* Nb₄W₂Mo₃ [P3̄m1, no. 164]: PET-OMat-S (machine-learned potential) average volume per atom 16.9 Å^3/atom
* YNi₄Ga₂Al [R3̄m, no. 166]: HSE06 average volume per atom 14.3 Å^3/atom
* HfSnS₂Te₂ [P3̄m1, no. 164], -2% biaxial strain in the (0001) plane: rev-vdW-DF2 average volume per atom 25.4 Å^3/atom
* MoRu₄Al₃ [Cmmm, no. 65], Cmmm order with 42% unlike pairs: PBEsol (remark: doubtful: it relaxed to a cell whose proportions differ from the given one's by over 8%) average volume per atom 13.5 Å^3/atom
* C₆H₁₂Se₂ [P1̄, no. 2]: rVV10 average volume per atom 10.3 Å^3/atom
* GaTeS [P2₁/c, no. 14]: revTPSS average volume per atom 24.1 Å^3/atom
* ordered HgBe₂Se₀.₅Te₂.₅ [P3m1, no. 156]: BEEF-vdW average volume per atom 26.5 Å^3/atom
* Ge₅H₁₀N₂Te₂ [C2/c, no. 15], at 6 GPa: r2SCAN+rVV10 average volume per atom 12.5 Å^3/atom
* AgAu₂InSb₂ [P4̄m2, no. 115]: PBEsol average volume per atom 23.2 Å^3/atom
* TiRuAl₃ [P3m1, no. 156]: LDA average volume per atom 16.4 Å^3/atom
* Na₂I₃BrF₂ [I4mm, no. 107]: PBEsol average volume per atom 28.0 Å^3/atom
* Mo₂RhAg₅ [Amm2, no. 38]: PBEsol average volume per atom 15.9 Å^3/atom